Computed values

When Nb2Pb2C (space group P-3m1) is calculated with DFT-r2SCAN, the ρ$_{calc}$ is 9.86 g/cm3, the formation energy with respect to competing phases is 108 meV atom⁻¹, the cohesive energy is 5.47 eV per atom and the DOS(E$_F$) is 0.53 per eV per atom.
When TiPtGa (space group P63/mmc) is calculated with DFT-r2SCAN, the mean atomic volume is 15.5 A^3/atom.